{"formula": "Sr2Au3ZnGa4", "sg": "P-4m2", "case": "neutral Au-on-Zn antisite, 40-atom cell", "xc": "PBEsol", "density of states within about 0.4 eV of the Fermi level [states/eV per atom]": 0.450}
{"formula": "Mo3Ir", "sg": "Pm-3n", "case": "Ga substituting for Mo, 1 in 24", "xc": "PBEsol", "density of states within about 0.4 eV of the Fermi level [states/eV per atom]": 1.009}
{"formula": "Cr", "sg": "Pm-3n", "case": "Mn substituting for Cr (14-fold site), 1 in 32", "xc": "r2SCAN", "density of states within about 0.4 eV of the Fermi level [states/eV per atom]": 0.753}
{"formula": "Ta4Nb3C7", "sg": "R-3m", "case": "Ge substituting for C (site 2 of 4), 14.3% Ge", "xc": "r2SCAN", "density of states within about 0.4 eV of the Fermi level [states/eV per atom]": 0.398}